r2SCAN gives the Ca<sub>4</sub>SiTe<sub>2</sub>(101) surface (I-42d) a surface energy of 0.63 J/m².

r2SCAN gives the ordered V<sub>3</sub>Ge<sub>0.5</sub>Si<sub>0.5</sub>(210) surface (Pm-3) a surface energy of 2.43 J/m².

r2SCAN gives the (210) surface of ScInAl2O6 (Pmc21) a surface energy of 1.72 J/m².

r2SCAN predicts that the (211) surface of TiNiAl (Imma) has a surface energy of 1.99 J/m².